First-principles data

Si(110), with one H on each top Si atom, reaction PH3 → PH2* + H* (opening one of the surface's Si-Si bonds), 1.25 nm² cell, gas at 10 Pa by transition-state theory on HSE06-D3(BJ)//r²SCAN+rVV10 (remark: r2SCAN+rVV10 missed its lab check on sticking probabilities; the product can fall back, so it assumes a further step that takes 1 s) → base-10 logarithm of the per-site net rate in s⁻¹ at 150 °C, assuming no competing reactions -17.6, base-10 logarithm of the per-site net rate in s⁻¹ at 250 °C, assuming no competing reactions -14.0, base-10 logarithm of the per-site net rate in s⁻¹ at 350 °C, assuming no competing reactions -13.2, base-10 logarithm of the per-site net rate in s⁻¹ at 450 °C, assuming no competing reactions -12.8
α-cristobalite SiO2(101) terminated by 4.9 non-geminal single silanol groups per nm², reaction OH* + MeSO3H → O3SMe* + H2O (surface group's replacement), 1.63 nm² simulation cell by HSE06-D3(BJ)//r²SCAN+rVV10 (remark: not checked against measurements) → E_ads before reaction (negative = bound) -1.10 eV, energy of the separated products relative to the separated reactants -0.39 eV, reaction energy ΔE, separated reactants → separated products, at the most favorable site found -0.43 eV, energy of reaction from isolated reactants to adsorbed products, before any product desorbs -0.92 eV, ΔE_des of the gaseous product 0.53 eV
Pb on Sn's site in free-standing monolayer 1T-SnS2 by r²SCAN+rVV10 (remark: the carrier is lower when delocalised; one charge is never the lowest in HSE06 (negative U); such values missed their lab check) → (+2/+1) double donor level above the valence band 0.03 eV, (+2/+1) double donor level below the conduction band 1.92 eV, vacuum-referenced (+2/+1) charge transition level -7.08 eV, (+1/0) donor level above the valence band -0.68 eV, (+1/0) donor level below the conduction band 2.64 eV, vacuum-referenced (+1/0) charge transition level -7.80 eV
3C-silicon carbide (space group F-43m, #216), substitutional Cl impurity at the C site (ClC), 3C polytype, charge +2, spin 1/2, about Td symmetry, nucleus: C with 4 Si at 1.86 to 1.89 Å, 4.49 Å from the atom with the most spin, mean of 12 alike by PBEsol on HSE06 geometries (remark: the cell is far too small for this state) → ¹³C isotropic hyperfine parameter a_iso 16.4 MHz, anisotropic ¹³C HFC A_aniso (A∥ = A_iso + 2A_aniso) 0.06 MHz, Voronoi spin population of the atom 0.003 electrons